Computed values

formula	system	method	remark	Ti-C distance in the transition state (breaking bond) [Å]	magnitude of the transition state's imaginary frequency (rigid slab) [cm-1]	net Bader charge on the adsorbate in the transition state [e]	zero-point correction to the forward barrier [eV]
reaction Ti(CH3)2Cp2* → Ti(CH3)Cp2* + CH3* on Si-terminated C54-TiSi2(111) precovered with 7.7 CH3 per nm²	1.82 nm² surface supercell	rev-vdW-DF2	the surface itself rearranges	2.42	473	-0.06	0.00